Computed values

Calculations on Cu1 In1 Te2 (C2/m) with PBE yield a length of lattice vector a of 7.151 Å, a unit-cell edge length b of 4.150 Å, a unit-cell edge length c of 7.203 Å, a density ρ of 7.133 g/cm3, a mean nearest-neighbour distance of 2.850 Å and a conventional-cell β of 109.2 degrees. Experimentally, Cu1 In1 Te2 (chalcopyrite, I-42d) has a density of 6.1 g/cm³.
Calculations on Na4AgCl5 (Immm) (-1.5% uniaxial strain along [010]) with PBE yield a length of lattice vector a of 4.037 Å, a unit-cell edge length b of 5.579 Å, a unit-cell edge length c of 20.06 Å, a density ρ of 2.773 g/cm3, a mean nearest-neighbour distance of 2.789 Å and a distance from sodium to the closest atom in its first coordination shell of 2.789 Å.
With PET-MAD-S 1.6 (machine-learned potential), we obtain for Zr2AlN MAX phase (-2% isotropic strain within the (0001) plane) a ΔE vs. the undeformed cell of 11.94 meV per atom and a mean in-plane stress σ∥ (positive = tensile) of -5.840 GPa.
With r2SCAN, we obtain for Ge1 O4 Zr1 (P21/m) (pressure: 6 GPa) a length of lattice vector a of 6.943 Å, a unit-cell edge length b of 3.570 Å, a unit-cell edge length c of 5.860 Å, a density ρ of 5.783 g/cm3, a mean nearest-neighbour distance of 1.855 Å and a mean Ge-site bond distance (CN = 8) of 2.231 Å.
With TPSS, we obtain for Ni1 Si1 (Pmmn) (uniaxially strained by -0.75% along [100]) a mean density of states in a window of roughly ±0.2 eV centred on EF of 0.271 states/eV per atom, an average band velocity magnitude at EF of 5.917 10⁵ m/s, a ΔE vs. the undeformed cell of 0.207 meV per atom and a uniaxial stress (tension positive) of -0.578 GPa.
With PBE+U, we obtain for a sheet of CoCl2 an EA of 4.80 eV.
With LDA, we obtain for GeInSbS4 (I-4m2) a mean density of states in a window of roughly ±0.2 eV centred on EF of 0.152 states/eV per atom.
Calculations on Ge3 N8 Si3 (Cc) (-1% isotropic strain within the (100) plane) with r2SCAN+D3(BJ)-ATM (remark: doubtful) yield a hole eff. mass (directional harmonic avg.) of 1.459 m₀.
Calculations on SnC2Si9 (P3) (+1% biaxial strain in the (0001) plane) with GFN1-xTB (tight binding) yield a V/N of 18.5 Å3/atom.
With PET-OMAD-S (machine-learned potential), we obtain for Cd1 Hg1 Te4 Zn2 (R3m) a Hill shear modulus of 16.45 GPa, an isotropic Young's modulus in the Voigt–Reuss–Hill (VRH) scheme of 43.86 GPa, a single-crystal elastic constant C11 of 67.67 GPa, a single-crystal elastic constant C12 of 31.02 GPa, a single-crystal elastic constant C13 of 29.96 GPa and a single-crystal elastic constant C33 of 78.13 GPa.
With PBE+D3(BJ), we obtain for S3 Se1 Zr2 (P3m1) a density ρ of 4.447 g/cm3, a mean nearest-neighbour distance of 2.595 Å, a length of lattice vector a of 3.572 Å and a mean Zr-site bond distance (CN = 6) of 2.608 Å.
With PW91, we obtain for Hf1 O8 Ti1 Zr2 (C222) a calculated direct band gap of 2.924 eV.